Computed values

With rev-vdW-DF2, we obtain for solid Sn(C12H20P)2 (C12H20P has SMILES CC(C)(C)c1ccc(C(C)(C)C)[p-]1) (type: molecular crystal, space group: P21/c, Z (primitive): 8, model: ordered (actual crystal disordered)) a Sn-P bond length (avg.) of 2.852 angstrom, a minimum intermolecular C–H distance of 2.57 angstrom, an intermolecular d_min(H···H) of 2.02 angstrom and a minimum intermolecular P–H distance of 2.99 angstrom.